IrPt2Ni (space group Pmmm, no. 47) by PBEsol -> D(E) averaged from about 0.2 eV below to about 0.2 eV above EF 1.621 states/eV per atom, mean Fermi velocity ⟨vF⟩ 2.498 10⁵ m/s, spin polarisation near the Fermi level -1.75 %, GH 106.1 GPa, E_VRH 284.1 GPa, maximum site-projected spin moment 0.170 μB
Li2PdH6 (space group Fm-3m, no. 225) by r²SCAN -> ρ_calc 2.826 g cm⁻³, mean distance to the closest neighbouring atom 1.782 Å, lattice constant a 6.671 Å, Li-site bond length averaged over the 12 nearest neighbours 2.359 Å